Al2Cu3Ni3 (space group P-4m2, #115), neutral aluminum monovacancy (V_Al), 32-atom supercell, referenced to the pure elements; r²SCAN (remark: doubtful: it includes the strain energy of another functional's geometry); E_f 2.95 eV
SnSeS (space group Imma, #74), (110) surface plane, film thickness 5.4 Å; r²SCAN; specific surface energy 0.32 J/m^2
W4Nb (space group Fmmm, #69), (010) surface plane, film thickness 4.5 Å; GGA-PBEsol; mean nearest-neighbour distance 2.595 Å; geometric slab thickness excluding atomic radii 2.339 Å; minimum atomic pair distance r_min 2.554 Å
Li4PbSe2I2 (space group P4/mmm), Sb substituting for Se, 25% Sb; GGA-PBEsol; a-axis lattice constant 4.684 Å; c-axis length 11.22 Å; ⟨dNN⟩ (dopant site, 4-fold coordination) 2.771 Å; atomic volume change ΔΩ/Ω0 0.603 %